## rock-salt mercury telluride, NaCl-type starting structure
rSCAN results
E$_{form}$: -0.05 eV per atom
observed: HgTe (cubic, F-43m): formation enthalpy = -32.2 kJ/mol, or -0.167 eV/atom (298 K)

## triclinic Mn$_{3}$K$_{2}$Si$_{5}$O$_{14}$ (#2)
PBE+U results
E$_{form}$: -2.76 eV per atom